First-principles data

| Formula | System | Theory | Remark | 0 K thermochemical threshold energy [eV] |
|---|---|---|---|---|
| gas-phase dissociative ionization e⁻ + BMe(OMe)2 → BMe(OMe)⁺ + OCH3 + 2 e⁻ | - | r2SCAN-D4//ωB97X-D3(BJ) | not checked against measurements | 11.25 |
| the gas-phase ion-pair formation e⁻ + Ga(MeCp)Me2 → Ga(MeCp)Me⁺ + CH3⁻ + e⁻ | - | PBE0-D3(BJ)//ωB97X-D3(BJ) | not checked against measurements | 8.36 |
| the gas-phase dissociative electron attachment e⁻ + Hf(NMe2)2(OEt) → Hf(NMe2)(OEt)⁻ + NMe2 | - | ωB97M-V//ωB97X-D3(BJ) | not checked against measurements | 3.61 |
| gas-phase ion-pair formation e⁻ + AlMe(Me-amd) → AlMe⁺ + Me-amd⁻ + e⁻ | Me-amd: N,N'-dimethylacetamidinato | CCSD(T)//ωB97X-D3(BJ) | not checked against measurements | 9.48 |
| gas-phase dissociative ionization e⁻ + Al(iBu)Cl2 → Al(iBu)Cl + Cl⁺ + 2 e⁻ | - | PBE0-D3(BJ)//ωB97X-D3(BJ) | not checked against measurements | 17.93 |
| gas-phase dissociative ionization e⁻ + GeCl2(NEt2) → GeCl(NEt2)⁺ + Cl + 2 e⁻ | - | ωB97M-V//ωB97X-D3(BJ) | not checked against measurements | 10.06 |
| gas-phase ion-pair formation e⁻ + ScCp3 → ScCp2⁺ + Cp⁻ + e⁻ | - | r2SCAN-D4//ωB97X-D3(BJ) | not checked against measurements | 6.42 |
| F⁻ formation from gaseous HfF2(OH)2 by electron-induced ion-pair dissociation, leaving HfF(OH)2⁺ | - | PBE0-D3(BJ)//ωB97X-D3(BJ) | not checked against measurements | 10.45 |
| loss of Br⁻ from MoClBr2 on gas-phase electron attachment to leave neutral MoClBr | - | r2SCAN-D4//ωB97X-D3(BJ) | not checked against measurements | 0.12 |
| the gas-phase dissociative electron attachment e⁻ + SiMe2(OH) → SiMe(OH)⁻ + CH3 | - | PBE0-D3(BJ)//ωB97X-D3(BJ) | not checked against measurements | 2.21 |
| the gas-phase dissociative ionization e⁻ + SO2Cl → SOCl + O⁺ + 2 e⁻ | - | CCSD(T)//ωB97X-D3(BJ) | not checked against measurements | 17.09 |
| gas-phase ion-pair formation e⁻ + MoO(Me-amd) → Mo(Me-amd)⁺ + O⁻ + e⁻ | Me-amd: N,N'-dimethylacetamidinato | ωB97M-V//ωB97X-D3(BJ) | not checked against measurements; unsure, as CCSD(T) disagrees | 10.79 |
| gas-phase dissociative ionization e⁻ + GeH3(NMe2) → GeH2(NMe2)⁺ + H + 2 e⁻ | - | PBE0-D3(BJ)//ωB97X-D3(BJ) | not checked against measurements | 9.70 |
| electron-induced dipolar dissociation of gaseous P(NH2)3 into P(NH2)2⁺ and NH2⁻ | - | PBE0-D3(BJ)//ωB97X-D3(BJ) | not checked against measurements | 8.95 |
| gas-phase dissociative ionization e⁻ + SiH3(NHtBu) → SiH3⁺ + NHtBu + 2 e⁻ | - | PBE0-D3(BJ)//ωB97X-D3(BJ) | not checked against measurements | 12.13 |
| electron-induced loss of a singly charged fluorine cation from gas-phase SnFI leaving neutral SnI and 2 free electrons | - | PBE0-D3(BJ)//ωB97X-D3(BJ) | not checked against measurements | 22.26 |
| the gas-phase dissociative electron attachment e⁻ + 1,2,4,5-C6H2F4 → C6H2F3 (SMILES Fc1[c]cc(F)c(F)c1) + F⁻ | parent molecule: 1,2,4,5-tetrafluorobenzene | r2SCAN-D4//ωB97X-D3(BJ) | not checked against measurements | 1.92 |
| dissociative electron capture by gaseous CF3CH2I to form the CF3⁻ anion and neutral CH2I | parent molecule: 1,1,1-trifluoro-2-iodoethane | PBE0-D3(BJ)//ωB97X-D3(BJ) | not checked against measurements | 2.42 |
| dissociative electron ionization of gaseous PbH3 to a weakly bound PbH2⁺ complex plus H and 2e⁻ | - | PBE0-D3(BJ)//ωB97X-D3(BJ) | not checked against measurements | 8.10 |
| dissociative electron attachment to gas-phase B(AsH3) giving B⁻ + AsH3 | - | PBE0-D3(BJ)//ωB97X-D3(BJ) | not checked against measurements | 0.00 |
| gas-phase dissociative electron attachment e⁻ + GeMe2(CF3) → GeMe(CF3) + CH3⁻ | - | ωB97M-V//ωB97X-D3(BJ) | not checked against measurements | 1.95 |
| CuI(g) + e⁻ → Cu(g) + I⁻(g) | - | B2GP-PLYP-D3(BJ)//ωB97X-D3(BJ) | not checked against measurements | -0.16 |
| gas-phase ion-pair formation e⁻ + nOctSH → CH3CH2CH2CH2CH2CH2CH2CH2S⁺ (rearranged) + H⁻ + e⁻ | parent molecule: 1-octanethiol | B2GP-PLYP-D3(BJ)//ωB97X-D3(BJ) | not checked against measurements | 9.57 |
| the gas-phase dissociative electron attachment e⁻ + Ge(vinyl)4 → Ge(vinyl)3⁻ + C2H3 | - | r2SCAN-D4//ωB97X-D3(BJ) | not checked against measurements | 1.72 |
| gas-phase dissociative ionization e⁻ + PhCOOH → Ph + HOCO⁺ + 2 e⁻ | parent molecule: benzoic acid | PBE0-D3(BJ)//ωB97X-D3(BJ) | - | 12.63 |
| gas-phase dissociative ionization e⁻ + Fe(CO)3(SMe2) → Fe(CO)2(SMe2)⁺ + CO + 2 e⁻ | - | r2SCAN-D4//ωB97X-D3(BJ) | not checked against measurements; a ground state's spin is unsure | 8.43 |
| gas-phase electron-impact dissociative ionization e + GaHFCl → GaHCl⁺ + F + 2e | - | B2GP-PLYP-D3(BJ)//ωB97X-D3(BJ) | not checked against measurements | 12.94 |
| reaction B2Cl4(g) + e⁻ → BCl2⁺(g) + BCl2⁻(g) + e⁻ | parent molecule: diboron tetrachloride | CCSD(T)//ωB97X-D3(BJ) | not checked against measurements | 10.22 |
| gas-phase dissociative electron attachment e⁻ + Ni(OMe)2 → Ni(OMe) + OCH3⁻ | - | PBE0-D3(BJ)//ωB97X-D3(BJ) | not checked against measurements | 2.22 |
| gas-phase dissociative ionization e⁻ + SnCl4(py) → SnCl3(py)⁺ + Cl + 2 e⁻ | py: pyridine | PBE0-D3(BJ)//ωB97X-D3(BJ) | not checked against measurements | 9.73 |
| dissociative electron capture by gaseous InH3(PH3) to form the InH3⁻ anion and neutral PH3 | - | ωB97M-V//ωB97X-D3(BJ) | not checked against measurements | -0.15 |
| gas-phase dissociative electron attachment e⁻ + MnMe(CO)2 → MnMe(CO)⁻ + CO | - | r2SCAN-D4//ωB97X-D3(BJ) | not checked against measurements | 0.18 |